DFT results

With DFT-PBEsol, we obtain for monoclinic Al2GaInN6Sc2 (Cm) an enthalpy of formation of -1.13 eV/atom.
With DFT-PBE, we obtain for monoclinic CoGe4NiPt6Si4 (Cm) a mass density of 11.51 g/cm³, an average nearest-neighbor distance of 2.411 Å, an a of 11.19 Å, a unit-cell edge length b of 7.208 Å, a c of 8.234 Å and a β (conventional cell) of 132.7 degrees.
With DFT-PBE, we obtain for a substitutional Cd impurity at the Tl site (Cd_Tl) in hexagonal Bi2Tl (P6/mmm) (1 of 12 replaced) (remark: doubtful) a N(E) within ~0.4 eV of EF of 0.416 states/eV per atom.
With DFT-PBE, we obtain for L12 HfRh3 a N(E) within ~0.2 eV of EF of 0.900 states/eV per atom and a Fermi velocity averaged over the Fermi surface of 4.225 10⁵ m/s.